DFT results

compound & system & theory & R(Ba-N), central atom-ligand [Å] & R(Ba-O), central atom-ligand [Å] & partial charge on the central Ba from IAO population analysis [e] & QTAIM charge on the central Ba [e] \\
\hline
gaseous Ba(acnac)2 & acnac: 4-methylamino-3-penten-2-onato & PBE0-D3(BJ) & 2.631 & 2.502 & 1.86 & 1.64 \\